Calculated properties

| Crystal | Case | Method | Remark | Result |
|---|---|---|---|---|
| layered hexagonal (held flat) Ga0.75Sc0.25N with Al on 33.3% of the cation sites | stress-free, one quasi-random Ga20Al16Sc12N48 cell | r2SCAN+rVV10 | - | cell volume normalised by the number of cation sites 22.20 Å3; axial ratio c/a 1.297 |
| Hf-doped wurtzite AlN with Hf on 12.5% of cation sites and charge-compensating vacancies on 4.17% of cation sites | stress-free, single Al$_{40}$Hf$_6$N$_{48}$ special quasirandom structure, lowest-barrier path found without constraints for polarization reversal in 48 formula units | r2SCAN+rVV10 | - | volume per cation site (TS) 22.04 Å3; transition-state c/a ratio 1.578; calculated band gap (at the transition state) 3.19 eV |
| wurtzite BeO with Mg on 50% of the cation sites | stress-free, one quasi-random Be24Mg24O48 cell | r2SCAN+rVV10 | - | cell volume normalised by the number of cation sites 18.15 Å3; axial ratio c/a 1.489; mean wurtzite internal parameter u 0.4008 |
| wurtzite Al0.67Sc0.33N with B on 16.7% of the cation sites | (0001) film at 0% biaxial strain, one quasi-random Al24Sc16B8N48 cell, uniform polarization reversal through the layered hexagonal structure | r2SCAN+rVV10 | - | volume per cation site (TS) 20.63 Å3; transition-state c/a ratio 1.430; calculated band gap (at the transition state) 1.45 eV |
| polar orthorhombic (Pca21) HfO2 | (011) film at -3% biaxial strain, lowest unconstrained path found for polarization reversal in 32 formula units | r2SCAN+rVV10 | - | volume per cation site (TS) 32.12 Å3; calculated band gap (at the transition state) 4.96 eV |
| polar Pca2₁ phase of ZrO$_2$ with 3.12 cat.% Sr and compensating vacancies on 1.56% of O sites | (111)-oriented film at 0% epitaxial strain, biaxial, one Zr$_{31}$SrO$_{63}$ special quasirandom structure, uniform switching in which polar layers become spacers and vice versa | r2SCAN+rVV10 | - | volume per cation site (TS) 34.20 Å3; calculated band gap (at the transition state) 4.15 eV |
| wurtzite AlN with 8.33% Ca and 8.33% Si on the cation sublattice | (0001) epitaxial film, biaxial strain of +2%, alloy modelled by one Al$_{40}$Ca$_4$Si$_4$N$_{48}$ SQS, spatially uniform P reversal passing through hexagonal BN-like layers | r2SCAN+rVV10 | - | volume per cation site (TS) 19.37 Å3; transition-state c/a ratio 1.361; calculated band gap (at the transition state) 3.52 eV |
| polar Pca2₁ phase of ZrO$_2$ with 3.12 cat.% Ca and compensating vacancies on 1.56% of O sites | (111) thin film under 0% biaxial strain, one quasirandom Zr$_{31}$CaO$_{63}$ supercell | r2SCAN+rVV10 | - | cell volume normalised by the number of cation sites 34.08 Å3; average polar anion displacement relative to the fluorite structure 0.275 Å; σ$_∥$ (mean in-plane stress, tensile positive) 0.1 GPa |
| zincblende Al$_{0.83}$Sc$_{0.17}$N with 8.33% Ga cation substitution | 0 GPa, Al$_{36}$Sc$_8$Ga$_4$N$_{48}$ quasirandom supercell, single configuration | r2SCAN+rVV10 | - | cell volume normalised by the number of cation sites 22.15 Å3 |
| polar o-phase ZrO$_2$ with Ge replacing 6.25% of the cations plane by plane, in adjacent cation planes normal to its b axis | Zr$_{30}$Ge$_2$O$_{64}$ supercell, cell shape and volume relaxed to zero stress | r2SCAN+rVV10 | - | cell volume normalised by the number of cation sites 33.87 Å3; average polar anion displacement relative to the fluorite structure 0.227 Å |
| zincblende ZnO with 33.3% Mg cation substitution | 0 GPa, Zn$_{32}$Mg$_{16}$O$_{48}$ quasirandom supercell, single configuration | r2SCAN+rVV10 | - | cell volume normalised by the number of cation sites 23.42 Å3 |
| wurtzite GaN with 12.5% Be and 12.5% Ti on the cation sublattice | 0 GPa, Ga$_{36}$Be$_6$Ti$_6$N$_{48}$ quasirandom supercell, single configuration | r2SCAN+rVV10 | - | cell volume normalised by the number of cation sites 21.92 Å3; axial ratio c/a 1.613; mean wurtzite internal parameter u 0.3794 |
| antipolar orthorhombic (Pbca) Hf0.5Zr0.5O2 with Ge on 6.25% of the cation sites | clamped to the polar phase's (111) plane at -1% biaxial strain, in its own lowest orientation, one quasi-random Hf15Zr15Ge2O64 cell | r2SCAN+rVV10 | - | cell volume normalised by the number of cation sites 32.80 Å3; σ$_∥$ (mean in-plane stress, tensile positive) -1.1 GPa |
| antipolar orthorhombic (Pbca) HfO2 with Si on 6.25% of the cation sites | clamped to the polar phase's (111) plane at 0% biaxial strain, in its own lowest orientation, one quasi-random Hf30Si2O64 cell | r2SCAN+rVV10 | - | cell volume normalised by the number of cation sites 32.65 Å3; σ$_∥$ (mean in-plane stress, tensile positive) 1.9 GPa |
| Mg-doped wurtzite ZnO with Mg on 16.7% of cation sites | (0001) thin film under +3% biaxial strain, one quasirandom Zn$_{40}$Mg$_8$O$_{48}$ supercell | r2SCAN+rVV10 | - | cell volume normalised by the number of cation sites 23.94 Å3; axial ratio c/a 1.499; mean wurtzite internal parameter u 0.3997; σ$_∥$ (mean in-plane stress, tensile positive) 5.7 GPa |
| wurtzite GaN with Dy on 16.7% of the cation sites | stress-free, one quasi-random Ga40Dy8N48 cell, uniform polarization reversal through the layered hexagonal structure | r2SCAN+rVV10 | 4f levels left out | volume per cation site (TS) 24.07 Å3; transition-state c/a ratio 1.391; calculated band gap (at the transition state) 1.54 eV |
| Mg-doped antipolar orthorhombic Pbca Hf$_{0.5}$Zr$_{0.5}$O$_2$ with 9.38% Mg on the cation sites and 4.69% charge-compensating O vacancies on the O sites | 0 GPa, Zr$_{15}$Hf$_{14}$Mg$_3$O$_{61}$ quasirandom supercell, single configuration | r2SCAN+rVV10 | - | cell volume normalised by the number of cation sites 33.07 Å3 |
| polar orthorhombic (Pca21) ZrO2 with La on 12.5% of the cation sites, Ge on 6.25% of the cation sites and compensating vacancies on 3.12% of the O sites | stress-free, one quasi-random Zr26La4Ge2O62 cell, uniform polarization reversal with oxygen crossing the cation planes, through Pbcm | r2SCAN+rVV10 | the polar phase is strongly distorted; a more distorted form of the stress-free polar phase is lower; includes an atom's hop to another site | volume per cation site (TS) 34.61 Å3; calculated band gap (at the transition state) 3.65 eV |
| cation-codoped polar orthorhombic Hf$_{0.5}$Zr$_{0.5}$O$_2$ containing La (6.25% of cation sites) and Ta (6.25% of cation sites) | 0 GPa, Hf$_{14}$Zr$_{14}$La$_2$Ta$_2$O$_{64}$ quasirandom supercell, single configuration | r2SCAN+rVV10 | - | cell volume normalised by the number of cation sites 34.12 Å3; average polar anion displacement relative to the fluorite structure 0.282 Å |
| polar Pca2₁ phase of ZrO$_2$ with 6.25 cat.% Sc and compensating vacancies on 1.56% of O sites | uniform switching through the tetragonal structure, (111) film, ε$_{biax}$ = -2%, one quasirandom Zr$_{30}$Sc$_2$O$_{63}$ cell | r2SCAN+rVV10 | - | volume per cation site (TS) 33.35 Å3; calculated band gap (at the transition state) 4.15 eV |
| h-BN-like ZnO with 16.7% Sr substitution on the cation sublattice, layers constrained to be planar | 0 GPa, Zn$_{40}$Sr$_8$O$_{48}$ quasirandom supercell, single configuration | r2SCAN+rVV10 | - | cell volume normalised by the number of cation sites 24.90 Å3; axial ratio c/a 1.318 |
| wurtzite GaN with Lu on 16.7% of the cation sites | (0001) film at -3% biaxial strain, one quasi-random Ga40Lu8N48 cell, uniform polarization reversal through the layered hexagonal structure | r2SCAN+rVV10 | - | volume per cation site (TS) 25.23 Å3; transition-state c/a ratio 1.834; calculated band gap (at the transition state) 1.66 eV |
| polar orthorhombic (Pca21) ZrO2 with Sn on 3.12% of the cation sites | stress-free, one quasi-random Zr31SnO64 cell, lowest unconstrained path found for polarization reversal in 32 formula units | r2SCAN+rVV10 | - | volume per cation site (TS) 34.03 Å3; calculated band gap (at the transition state) 4.56 eV |
| polar Pca2₁ phase of HfO$_2$ with 3.12 cat.% Mn and compensating vacancies on 1.56% of O sites | σ = 0, Hf$_{31}$MnO$_{63}$ SQS (one configuration), homogeneous P reversal through Pbcm, O anions traversing the metal planes | r2SCAN+rVV10 | - | volume per cation site (TS) 32.40 Å3; calculated band gap (at the transition state) 2.24 eV |